r2SCAN+rVV10 gives polar orthorhombic (Pca21) ZrO₂ with Lu on 6.25% of the cation sites and compensating vacancies on 1.56% of the O sites (on a (001) polar-phase template at 0% epitaxial strain, in its own energetically favored orientation, one Zr₃₀Lu₂O₆₃ quasirandom configuration) a mean net Bader charge of Lu of 2.21 e, a mean net Bader charge of Zr of 2.69 e and a mean net Bader charge of O of -1.35 e.